Computed values

At the HSE06 on r2SCAN geometries level, a Zn atom (bonded to 4 O at 1.89 to 2.31 Å) in a-InGaZnO₄ at a low density of 5.24 g/cm³ (defect-free, quenched sample 8) (remark: such values missed their lab check; a learned potential made the glass; the sign means little, as η is near 1) shows a ⁶⁷Zn quadrupolar coupling constant C_Q of 35.9 MHz.